DFT results

Formula & Symmetry & System & Theory & Remark & Substitution energy [eV] \\
\hline
CaLa2Se4 & P2/m & Na on the Ca site, sublattice concentration 1/4 & r²SCAN+rVV10 & - & 3.08 \\
tetragonal yttrium disilicide & - & Ca on the Y site, sublattice concentration 1/10 & HSE & doubtful: it includes the strain energy of another functional's geometry & 0.86 \\
Pb3O4 (red lead) & P42/mbc & As on the O site (site 2 of 2), sublattice concentration 1/16 & MACE-MPA-0 (machine-learned potential) & - & 3.16 \\
Cs4Fe2O5 & C2/c & Zn on the Fe site, sublattice concentration 1/8 & r²SCAN+rVV10 & not the ground state; doubtful: it includes the strain energy of another functional's geometry & 0.81 \\
Ge2N2O & Cm & As on the Ge site, sublattice concentration 1/12 & PET-OMat-S (machine-learned potential) & - & 2.38 \\
Cu2HfP2 & P-3m1 & Sc on the Hf site, sublattice concentration 1/6 & GGA-PBEsol & - & -0.61 \\
In5Al3P7Sb & Pm & As on the P site (site 7 of 7), sublattice concentration 1/14 & WC & doubtful: it includes the strain energy of another functional's geometry & 0.11 \\
V5Mn6Ga & C2/m & Cr on the vanadium site (site 2 of 3), sublattice concentration 1/10 & r²SCAN & doubtful & 0.32 \\
Ba4SrIn6 & P-6m2 & Al on the In site (10-fold site), sublattice concentration 1/18 & GGA-PBEsol & - & 0.47 \\
La2Au7Al3 & P2/m & Pb substituting for Al (next to 2 Al and 6 Au), 1 in 6 & GGA-PBEsol & - & 1.01 \\
CaAg5F8 & I-4 & Au on the Ag site (4-fold site), sublattice concentration 1/10 & GGA-PBEsol & - & 0.95 \\
beta-CuCNS & R3m & In on the Cu site, sublattice concentration 1/8 & GGA-PBEsol & - & 0.97 \\